DFT results

Calculations on monoclinic NbW₂Mo (space group Pm) with PBEsol yield a theoretical electronic band gap of 0.0 eV.

With PW91, we obtain for PbTiO2S (space group P4mm) a reciprocal of the direction-averaged inverse hole effective mass of 0.508 m_0.

Calculations on hexagonal InB₃N₄ (space group P-6m2) with vdW-DF-cx (remark: doubtful: the gap is so narrow that the bands may be inverted) yield an average electron effective mass of 0.19 m_0.

Calculations on HfVS4 (space group P-6m2) (+0.8% biaxial strain in the (0001) plane) with PBE+D3(BJ) yield a N(E) within ~0.2 eV of EF of 0.321 states/eV per atom, a degree of spin polarisation around EF of -52.31 %, a max. atomic spin moment ms of 0.826 Bohr magnetons, a strain energy Es of 1.495 meV per atom and an average of the two in-plane principal stresses (tension taken as positive) of 1.624 GPa.

With PBE, we obtain for rhombohedral Tl₃AsSe₃ (space group R3m) (+2% biaxial strain parallel to (10-10), zero out-of-plane strain) (remark: doubtful) a reciprocal of the direction-averaged inverse hole effective mass of 1.015 m_0.

With mBJ, we obtain for In3ScO6 (space group R3) a theoretical electronic band gap of 3.8 eV.

Calculations on rhombohedral ZrSiC₂ (space group R3m) with PBEsol yield a formation energy per atom of 0.0 eV per atom.

With PET-OMat-S (machine-learned potential), we obtain for trigonal Mg₃P₂ (space group P-3m1) (ε_biax = -1% in the (0001) plane) a strain energy Es of 1.796 meV per atom and an average of the two in-plane principal stresses (tension taken as positive) of -1.476 GPa.